Computed values

| Compound | Symmetry | System | Theory | Remark | Result |
|---|---|---|---|---|---|
| Fe₇GaN₂ | Fm3̄m, #225 | neutral Fe-site vacancy (12-fold site), 40 atoms per supercell | DFT-PBEsol | - | density of states within about 0.4 eV of the Fermi level 1.135 states/eV per atom; spin polarisation near the Fermi level -18.64 %; largest spin moment on one atom 2.945 μB |
| BSe | Fmm2, #42 | 2D sheet, number of layers: 2 | rVV10 | - | electron affinity 3.27 eV |
| RhCu₂Zn₅ | C2/m, #12 | neutral Rh-on-Zn antisite defect (next to 4 Rh and 8 Zn), 32-atom cell, chemical potentials of the pure elements | r2SCAN+D3(BJ)+SOC | doubtful: it includes the strain energy of another functional's geometry | formation energy -0.23 eV |
| CoCu₃Al | I4mm, #107 | - | DFT-PBEsol | - | formation energy 0.02 eV per atom |